Electrons as charge carriers in hexagonal InGaO₃ was studied in r2SCAN+SOC, where its Seebeck coefficient at 900 K and a carrier concentration of 1e+18 cm⁻³ equals -447 μV/K, its Seebeck coefficient at 900 K and a carrier concentration of 1e+19 cm⁻³ equals -254 μV/K and its Seebeck coefficient at 900 K and a carrier concentration of 1e+20 cm⁻³ equals -99 μV/K.
Holes in YSb3S6 (space group P21/m) was studied in r2SCAN+SOC (remark: The undoped crystal's own electrons and holes change the coefficient by 10 μV/K or more up to 10¹⁸ per cm³ at 900 K, and the second set's often at heavier doping and lower temperature too. Those values hang on the gap, and on giving electrons and holes the same relaxation time. r2SCAN usually makes a gap too narrow. HSE06 gives these bands a gap of 1.49 eV), where its Seebeck coefficient at 900 K and a carrier concentration of 1e+18 cm⁻³ equals 565 μV/K, its Seebeck coefficient at 900 K and a carrier concentration of 1e+19 cm⁻³ equals 443 μV/K, its Seebeck coefficient at 900 K and a carrier concentration of 1e+20 cm⁻³ equals 246 μV/K and its Seebeck coefficient at 900 K and a carrier concentration of 1e+21 cm⁻³ equals 70 μV/K.
Hole-type charge carriers in K2NiF4-type dicalcium silicate (space group I4/mmm, #139) was studied in r2SCAN+SOC, where its Seebeck coefficient at 900 K and a carrier concentration of 1e+18 cm⁻³ equals 789 μV/K, its Seebeck coefficient at 900 K and a carrier concentration of 1e+19 cm⁻³ equals 591 μV/K, its Seebeck coefficient at 900 K and a carrier concentration of 1e+20 cm⁻³ equals 394 μV/K and its Seebeck coefficient at 900 K and a carrier concentration of 1e+21 cm⁻³ equals 205 μV/K.
Within r2SCAN+SOC, holes in LaVO4 (space group P21/c) is found to have a Seebeck coefficient at 900 K and a carrier concentration of 1e+18 cm⁻³ of 810 μV/K, a Seebeck coefficient at 900 K and a carrier concentration of 1e+19 cm⁻³ of 612 μV/K, a Seebeck coefficient at 900 K and a carrier concentration of 1e+20 cm⁻³ of 414 μV/K and a Seebeck coefficient at 900 K and a carrier concentration of 1e+21 cm⁻³ of 219 μV/K.
Within r2SCAN+SOC, hole-type charge carriers in IrBiAs (space group P2₁/c, #14) (remark: The undoped crystal's own electrons and holes change the coefficient by 10 μV/K or more up to 10¹⁸ per cm³ at 300 K, up to 10²⁰ at 600 K and up to 10²⁰ at 900 K, and the second set's often at heavier doping and lower temperature too. Those values hang on the gap, and on giving electrons and holes the same relaxation time. r2SCAN usually makes a gap too narrow. HSE06 gives these bands a gap of 0.35 eV) is found to have a Seebeck coefficient at 900 K and a carrier concentration of 1e+18 cm⁻³ of 3 μV/K, a Seebeck coefficient at 900 K and a carrier concentration of 1e+19 cm⁻³ of 27 μV/K, a Seebeck coefficient at 900 K and a carrier concentration of 1e+20 cm⁻³ of 173 μV/K and a Seebeck coefficient at 900 K and a carrier concentration of 1e+21 cm⁻³ of 123 μV/K.
Within r2SCAN+SOC, electrons in NaAsS2 (space group P21/c) is found to have a Seebeck coefficient at 900 K and a carrier concentration of 1e+18 cm⁻³ of -638 μV/K, a Seebeck coefficient at 900 K and a carrier concentration of 1e+19 cm⁻³ of -441 μV/K, a Seebeck coefficient at 900 K and a carrier concentration of 1e+20 cm⁻³ of -248 μV/K and a Seebeck coefficient at 900 K and a carrier concentration of 1e+21 cm⁻³ of -89 μV/K.
Within r2SCAN+SOC, hole-type charge carriers in PbCdO₃ (space group Pnma, #62) (remark: The undoped crystal's own electrons and holes change the coefficient by 10 μV/K or more up to 10¹⁹ per cm³ at 300 K, up to 10²⁰ at 600 K and up to 10²¹ at 900 K, and the second set's often at heavier doping and lower temperature too. Those values, of which some even have their sign reversed, hang on the gap, and on giving electrons and holes the same relaxation time. r2SCAN usually makes a gap too narrow. HSE06 gives these bands a gap of 0.80 eV) is found to have a Seebeck coefficient at 900 K and a carrier concentration of 1e+18 cm⁻³ of -108 μV/K, a Seebeck coefficient at 900 K and a carrier concentration of 1e+19 cm⁻³ of -109 μV/K, a Seebeck coefficient at 900 K and a carrier concentration of 1e+20 cm⁻³ of -86 μV/K and a Seebeck coefficient at 900 K and a carrier concentration of 1e+21 cm⁻³ of 222 μV/K.
Within HSE06+SOC, hole-type charge carriers in pekovite (SrSi₂B₂O₈) (remark: The holes are so heavy that they may hop rather than move in bands, which the calculation assumes) is found to have a Seebeck coefficient at 900 K and a carrier concentration of 1e+18 cm⁻³ of 875 μV/K, a Seebeck coefficient at 900 K and a carrier concentration of 1e+19 cm⁻³ of 677 μV/K, a Seebeck coefficient at 900 K and a carrier concentration of 1e+20 cm⁻³ of 478 μV/K and a Seebeck coefficient at 900 K and a carrier concentration of 1e+21 cm⁻³ of 278 μV/K.
Within r2SCAN+SOC, hole-type charge carriers in Rh2O3(II)-type gallium oxide is found to have a Seebeck coefficient at 900 K and a carrier concentration of 1e+18 cm⁻³ of 922 μV/K, a Seebeck coefficient at 900 K and a carrier concentration of 1e+19 cm⁻³ of 724 μV/K, a Seebeck coefficient at 900 K and a carrier concentration of 1e+20 cm⁻³ of 525 μV/K and a Seebeck coefficient at 900 K and a carrier concentration of 1e+21 cm⁻³ of 327 μV/K.
Electrons as charge carriers in β-zinc diphosphide was studied in r2SCAN+SOC (remark: The undoped crystal's own electrons and holes change the coefficient by 10 μV/K or more up to 10¹⁸ per cm³ at 900 K, and the second set's often at heavier doping and lower temperature too. Those values hang on the gap, and on giving electrons and holes the same relaxation time. r2SCAN usually makes a gap too narrow. HSE06 gives these bands a gap of 1.45 eV), where its Seebeck coefficient at 900 K and a carrier concentration of 1e+18 cm⁻³ equals -546 μV/K, its Seebeck coefficient at 900 K and a carrier concentration of 1e+19 cm⁻³ equals -476 μV/K, its Seebeck coefficient at 900 K and a carrier concentration of 1e+20 cm⁻³ equals -285 μV/K and its Seebeck coefficient at 900 K and a carrier concentration of 1e+21 cm⁻³ equals -105 μV/K.
Hole-type charge carriers in double perovskite strontium aluminum tantalate (space group Fm3̄m, #225) was studied in HSE06+SOC, where its Seebeck coefficient at 900 K and a carrier concentration of 1e+18 cm⁻³ equals 836 μV/K, its Seebeck coefficient at 900 K and a carrier concentration of 1e+19 cm⁻³ equals 638 μV/K, its Seebeck coefficient at 900 K and a carrier concentration of 1e+20 cm⁻³ equals 440 μV/K and its Seebeck coefficient at 900 K and a carrier concentration of 1e+21 cm⁻³ equals 243 μV/K.
Within r2SCAN+SOC, hole-type charge carriers in YBiMg₂O₆ (space group R3, #146) (remark: The holes are so heavy that they may hop rather than move in bands, which the calculation assumes) is found to have a Seebeck coefficient at 900 K and a carrier concentration of 1e+18 cm⁻³ of 911 μV/K, a Seebeck coefficient at 900 K and a carrier concentration of 1e+19 cm⁻³ of 713 μV/K, a Seebeck coefficient at 900 K and a carrier concentration of 1e+20 cm⁻³ of 514 μV/K and a Seebeck coefficient at 900 K and a carrier concentration of 1e+21 cm⁻³ of 316 μV/K.